Calculated properties

According to DFT (PBE), Ni3PtSeTe3 (space group P3m1) (remark: doubtful: it includes the strain energy of another functional's geometry) has a ΔHf of -0.16 eV atom⁻¹. According to DFT (PBEsol), TaSi (space group Cmmm) (remark: doubtful: it includes the strain energy of another functional's geometry) has a ΔHf of -0.30 eV atom⁻¹.